Computed values

a-In–Ga–Zn–O with cation ratio In:Ga:Zn = 1:1:2, Zn atom (neighbours O at 1.89, 1.90 and 2.06 Å; H at 1.71 Å; nearest metal Zn at 3.08 Å; 1.71 Å from the defect) at an O vacancy holding one H (charge +1; as H on metal; the missing O was bonded to 2 In and 2 Zn; nearest metals Zn at 1.8 Å, In at 2.1 Å, In at 2.3 Å, Zn at 2.5 Å and In at 3.1 Å); DFT-r2SCAN (remark: such values missed their lab check; a learned potential made the glass; the sign means little, as η is near 1); zinc-67 quadrupolar coupling C_Q 23.4 MHz; EFG asymmetry parameter η 0.93
Al(CH3)Cl2 adsorbed on Ni(111); rev-vdW-DF2 (remark: a bond is so stretched that an adsorbate may be little more than its pieces; some starts fell apart, so it may be short-lived); ΔZPVE on adsorption 0 eV; net atoms-in-molecules (AIM) charge of the adsorbate 0.18 e; adsorption-induced work function change at a coverage of one adsorbate per 0.85 nm² -0.28 eV; harmonic ν_max of the adsorbate 3025 cm-1
an extra Cu atom in porous organosilicate glass (SiCOH) with two methyl groups to three Si, charge -1, Fermi level at mid-gap, mean over cells' lowest sites; HSE06 on r²SCAN geometries (remark: not checked against measurements; the glass is a bond-switching model); insertion energy relative to an isolated Cu atom 1.27 eV
W (Im-3m), O interstitial (O_i), energetically preferred site, O with 4 neighboring W, referenced to O2 gas; DFT-r2SCAN (remark: this method missed its lab check on heats of solution); energy of solution ΔE_sol (ZPE not included) 0.88 eV; E_sol (with ZPE) 0.94 eV
baddeleyite-type HfO2, Tc on Hf's site, net spin 2 μB at charge +1 and 3 μB at charge 0; DD-r²SCAN (remark: such values missed their lab check); E_rel (q = +1, from the q = 0 geometry) 1.36 eV; HR factor, q = +1, starting at the q = 0 geometry 34; effective vibrational energy ħΩ of the charge +1 state along the +1/0 configuration coordinate 36 meV; E_rel (q = 0, from the q = +1 geometry) 1.61 eV; HR factor, q = 0, starting at the q = +1 geometry 52; effective vibrational energy ħΩ of the charge 0 state along the +1/0 configuration coordinate 27 meV
gas-phase dissociative electron attachment e⁻ + Cu(acac)(NH3) → Cu(NH3)⁻ + acac, acac: acetylacetonato; PBE0-D3(BJ)//ωB97X-D3(BJ) (remark: not checked against measurements); thermochemical threshold E_th(0 K) 3.55 eV
SiH2Cl* → SiHCl* + H* on Ru(0001); optB88-vdW//rev-vdW-DF2 (remark: the same calculation in rev-vdW-DF2 missed its lab check); activation barrier relative to the adsorbed reactant 0.15 eV
a-In–Ga–Zn–O with cation ratio In:Ga:Zn = 1:3:2, O atom (of a hydroxyl; neighbours Ga at 1.96 Å (which has 4 O), Zn at 1.99 Å (4 O), Zn at 2.14 Å (4 O); H at 1.017 Å; 1.02 Å from the defect) at interstitial H (charge -1; as a hydroxyl; nearest metals Ga at 2.4 Å, Zn at 2.5 Å, Zn at 2.5 Å, Zn at 2.7 Å and Ga at 2.7 Å); DFT-r2SCAN (remark: such values missed their lab check; a learned potential made the glass; metals trap two of the electrons, and in HSE06 such forms are almost never as stable as charge +1; includes a lasting rearrangement of the glass; the sign means little, as η is near 1); ¹⁷O NMR quadrupolar coupling parameter C_Q 3.45 MHz; EFG asymmetry parameter η 0.95
methylated amorphous SiO2 (a model of SiOCH), with 2.8 Si-CH3 and 1.4 OH per nm², reaction O-H* + Hf(NMe2)4 → O-Hf(NMe2)3* + HNMe2 (Hf(NMe2)4 = tetrakis(dimethylamido)hafnium) at a full inhibitor layer of bis(dimethylamino)dimethylsilane (bound by SiMe2(NMe2)2 + H* → SiC4H12N* + C2H7N; 0.7 per nm²), 1.45 nm² cell, gas at 10 Pa; transition-state theory on optB88-vdW//r²SCAN+rVV10 (remark: not checked against measurements; from a constrained structure, not a true saddle; one patch of a glass that a learned potential made; the slab may have a lower form; the top may be a constrained point on the way into the layer; with estimated vibrations); log₁₀ of the net reaction rate per surface site (s⁻¹) at 150 °C, side reactions ignored 0.3; log₁₀ of the net reaction rate per surface site (s⁻¹) at 250 °C, side reactions ignored -0.8; log₁₀ of the net reaction rate per surface site (s⁻¹) at 350 °C, side reactions ignored -1.5
a-In–Ga–Zn–O with cation ratio In:Ga:Zn = 4:2:3, O atom (bonded to 3 In and 1 Zn; 2.62 Å from the defect) at interstitial H (charge -1; as H on metal; nearest metals In at 1.8 Å, In at 2.1 Å, Zn at 2.5 Å, Ga at 2.5 Å and Zn at 3.2 Å); HSE06 on r²SCAN geometries (remark: such values missed their lab check; a learned potential made the glass; usually not the lowest form at this charge); ¹⁷O NMR quadrupolar coupling parameter C_Q 4.01 MHz
single Pb atom on freestanding pristine monolayer GaS; rev-vdW-DF2 on r²SCAN+rVV10 geometries (remark: the same calculation in r2SCAN+rVV10 missed its lab check); binding energy at the global-minimum site with respect to the free atom, positive if bound 0.81 eV; saddle-point energy for passing through, measured from the free-atom limit 1.90 eV
anatase TiO2:Hf (5 Hf_Ti per 8 f.u.), one SQS realization, zero-stress geometry, s.g. P2, axes in the parent anatase setting with a ≤ b; DFT-PBEsol (remark: the same calculation in PBEsol on the r2SCAN+rVV10 structure missed its lab check); ε_∞ along a 5.06; b-axis optical permittivity 5.06; electronic (ion-clamped) permittivity along c 4.75
short-circuited SrRuO3/PbTiO3/SrRuO3 (001) capacitor with a tetragonal P4mm film and RuO2-terminated electrodes, thickness 17 cation planes, terminated by PbO, in-plane biaxial strain -1%, SrRuO3 in the cubic perovskite structure strained to match the ferroelectric, abrupt junctions, single-domain state, plane 1 at the interface that P points away from; r²SCAN+rVV10 (remark: not checked against measurements); plane-resolved DOS at E = E_F in cation plane no. 7 4.7e-07 per eV per cation; plane-resolved DOS at E = E_F in cation plane no. 8 5.7e-07 per eV per cation; plane-resolved DOS at E = E_F in cation plane no. 9 1.5e-07 per eV per cation; plane-resolved DOS at E = E_F in cation plane no. 10 1.5e-06 per eV per cation; plane-resolved DOS at E = E_F in cation plane no. 11 1.7e-06 per eV per cation; plane-resolved DOS at E = E_F in cation plane no. 12 4.2e-05 per eV per cation
amorphous AlF3, reaction Al* + 3 F* + 3 HBr(g) → Al vacancy + AlBr3(g) + 3 HF(g) at a top Al atom (originally bonded to 5 F), 1.39 nm² cell; HSE06-D3(BJ)//r²SCAN+rVV10 (remark: r2SCAN+rVV10 missed its lab check on which materials etch; one site of one small amorphous model); overall reaction energy per removed atom 4.32 eV
amorphous InZnO_x (In/Zn = 1/1), O atom (bonded to 4 In at 2.15 to 2.45 Å), sample 2, generated by quenching, no defect introduced; LAK on r²SCAN geometries (remark: such values missed their lab check; a learned potential made the glass); ¹⁷O NMR quadrupolar coupling parameter C_Q 1.60 MHz
TiAl on Al-terminated γ-TiAl(110) (thermal ALD, dosing order: Ti(N(CH3)2)4, Al(CH3)2Cl, H2), doses: 10 Pa for 2 s then 100 Pa for 10 s then 100 Pa for 10 s, with 5 s purges; a mean-field microkinetic model on r²SCAN+rVV10//rev-vdW-DF2 (worse than guessing on published processes) (remark: this model missed its lab check; the model has no sink for the precursor's carbon, so any that stays limits growth; saturation is unsure, as dense layers rebuild the surface; the slab's lower magnetic state isn't used; no growth of TiAl, with solid TiC favoured; that may be false, as this functional puts deposition too far uphill; not yet steady); net Al deposition per ALD cycle at 200 °C 0.072 atoms/nm²; net Ti deposition per ALD cycle at 200 °C 0.00 atoms/nm²
HfZrO4 (Pc), C–Al complex (C_O–Al_Hf), alloy with ordered site occupancies, energetically preferred defect structure taken separately for each charge; DD-r²SCAN (remark: the supercell may bias an open shell's anisotropy; not checked against measurements); algebraically smallest eigenvalue of P_ij, the elastic dipole tensor, in the 0 charge state (positive if the crystal expands) 0.2 eV; P_2 (q = 0), elastic dipole tensor eigenvalue with P_1 ≤ P_2 ≤ P_3 (positive for expansion) 6.8 eV; largest principal value of the elastic dipole tensor in charge state 0 (positive for lattice expansion) 12.4 eV
OH-terminated amorphous Ta2O5 (4.7 OH nm⁻²), reaction O-H* + Ru(C6H6)(chd) → O-Ru(C6H6)(chd·H)* (Ru(C6H6)(chd) = (benzene)(1,3-cyclohexadiene)ruthenium), surface cell area 1.27 nm²; ωB97M-V//r²SCAN+rVV10 (remark: not checked against measurements; one patch of a glass that a learned potential made; the path runs on past a lower product; the slab has a lower form); energy change of reaction from isolated reactants to adsorbed products -0.92 eV
polar Pca2₁ ZrO2 containing Gd on 6.25% of cation sites together with compensating O-site vacancies on 1.56% of O sites, zero stress, one Zr30Gd2O63 SQS supercell, best unconstrained minimum-energy path found for switching 32 f.u.; DFT (LDA) (remark: not checked against measurements); polarisation switching barrier 13.9 meV per formula unit
one F atom replacing one O atom in a-In2O3, O site with original O–In bond lengths of 2.12, 2.12, 2.18 and 2.25 Å, E_F at the CBM, referenced to ½F2 and ½O2; HSE06 (relaxed in HSE06) (remark: a learned potential made the glass; not checked against measurements; one site in one model); energy of formation for charge state +1 -1.16 eV
Si3N4 (amorphous, 4.3 NH2 + 4.3 NH per nm²), C atom (in C6H18HfN3; bonded to 3 H and N; one of 6 alike) of the adsorbed product of the step N-H* + Hf(NMe2)4 → N-Hf(NMe2)3* + HNMe2, areal coverage of 0.86 per square nanometer; r²SCAN ΔSCF on r²SCAN+rVV10 geometries (remark: its lab check passed, but had no case like this; one small patch, and a learned potential made the glass; the surface is metastable, as it has a lower form; the product may have lower forms); C 1s XPS peak position on a binding-energy scale zeroed at the adsorbate-free surface's vacuum level and calibrated with one measured line 289.91 eV
InGaZnO4 quenched into the amorphous state at 270 K ps⁻¹, O atom (neighbours Zn at 1.91 Å (which has 3 O), In at 2.00 Å (4 O), In at 2.13 Å (5 O); 2.77 Å from the defect) at an O vacancy holding one H (charge +1; as H on metal; the missing O was bonded to 1 In, 1 Ga and 2 Zn; nearest metals Ga at 1.9 Å, Zn at 2.4 Å, Zn at 2.5 Å, In at 2.8 Å and Ga at 3.3 Å); DFT-r2SCAN (remark: not checked against measurements; a learned potential made the glass; without the cell's charged background, about 0.2 eV higher per unit of positive charge; with the core hole its sign may differ); O 1s binding energy shift in the initial-state approximation, relative to the O mean in the pristine film 0.15 eV; ΔE_B(O 1s, initial state) with respect to the same site in the defect-free cell 0.82 eV
a-In–Ga–Zn–O with cation ratio In:Ga:Zn = 1:1:4, In atom (neighbours O at 2.11, 2.18, 2.21, 2.21, 2.22 and 2.53 Å; nearest metal Zn at 2.91 Å; 3.64 Å from the defect) at an O vacancy holding one H (charge 0; as H on metal; the missing O was bonded to 2 In and 2 Zn; nearest metals In at 1.9 Å, In at 2.2 Å, Zn at 2.3 Å, Zn at 2.5 Å and In at 3.5 Å); HSE06 on r²SCAN geometries (remark: a learned potential made the glass; it may ionize in a larger cell; this form is never the stable one in HSE06); atomic s spin population ρ_s in the PAW sphere 0.001 electrons; on-site p spin magnetisation within the PAW radius 0.001 electrons; d-projected spin population within the atomic PAW sphere 0.000 electrons
clean silicon (001) surface with a 2×1 reconstruction, reaction SiH2Cl2(g) → SiHCl2* + H* (dissociative adsorption; SiHCl2 goes to the Ge atom and H to the Si atom) at the two atoms of one dimer (bare Si and bare Ge), 2.36 nm² supercell; r²SCAN+rVV10; d(Si–Ge) at the TS (bond formed) 2.70 Å; d(H–Si) at the TS (bond formed) 1.60 Å; transition-state interatomic distance of the Si–H bond broken in the reaction 1.72 Å; lower bound on the magnitude of the imaginary frequency at the transition state 83 cm-1